| compound | symmetry | case | theory | result | expt. |
|---|---|---|---|---|---|
| Ni$_{2}$B | I4/mcm | spin-orbit: if heavy | r²SCAN | r2SCAN resistivity of a square wire of width 8 nm at room temperature, including any spin-orbit correction 12.0 μΩ·cm | - |
| LuAu$_{3}$O$_{6}$ | C2/m | temperature: 900, bands: hse06, carriers: electrons, doping: 19 | AMSET without the carriers' screening of phonons (r²SCAN's bands fitted to HSE06's, with spin-orbit coupling) | thermoelectric power from AMSET for 10¹⁹ electrons/cm³ at 900 K -541 uV/K; (S²σ)_max (n-type, T = 900 K, AMSET) 4.8 μW/(cm K²); AMSET-calculated best-axis power factor (PF) at 900 K, maximized over electron concentration 10.3 μW/(cm K²); AMSET n-type PF_best/PF_worst at 900 K and the optimal doping for the best axis 39.1; peak n-type ZT at 900 K with an assumed lattice thermal conductivity 0.35 | - |
| SiS | Cmc2$_{1}$ | - | r²SCAN+rVV10 | mass per unit volume 2.26 g/cm3; energy above the lowest-energy combination of other phases 76 meV per atom; E$_{coh}$ per atom 4.44 eV atom⁻¹ | SiS (phase not stated): density = 1.85 g/cm³ |
| HfTi$_{3}$Ir$_{4}$Sn$_{4}$ | P$\bar{4}$3m | - | r²SCAN | heat of formation -0.7 eV atom⁻¹ | - |
| CoNi$_{2}$Ga$_{2}$Ge | Amm2 | - | r²SCAN | heat of formation -0.3 eV atom⁻¹ | - |
| Hf2TiInB4 | P-6m2 | - | PBEsol | average volume per atom 12 Å^3/atom | - |
| InSn$_{4}$Sb$_{7}$ | P$\bar{3}$m1 | - | r²SCAN+rVV10 | intermediate-to-maximum principal plasma frequency ratio 1; fraction of incident solar radiation absorbed by a flat surface 17 %; visible light transmission (VLT) at 10 nm film thickness 13 %; localized surface plasmon resonance quality factor −ε$_{1}$/ε$_{2}$ at 633 nm 1.39; 633 nm reflectivity 84 %; reflectance difference between polarizations at 633 nm 0 points | - |
| Hf6Ni5Sb8 | I-4 | - | r²SCAN | net magnetization 0.0 μB/atom | - |
| LuScAl$_{2}$O$_{6}$ | Pmn2$_{1}$ | - | HSE06 | calculated energy gap 6.8 eV | - |
| Sr$_{3}$MgO | Pm$\bar{3}$m | - | r²SCAN+rVV10 | modulus of rigidity (G) 19 GPa; E 49 GPa | - |
| CsKAl$_{2}$O$_{4}$ | Pbca | temperature: 300 | Boltzmann equation in r²SCAN+rVV10 | mean relative phonon linewidth at room temperature (dispersion-corrected r2SCAN) 4.9 %; wave-like tunneling fraction of the lattice thermal conductivity at room temperature from r2SCAN with van der Waals corrections 50 % | - |
| ScRuNOF6 | Ima2 | - | HSE06 | calculated energy gap 4.1 eV | - |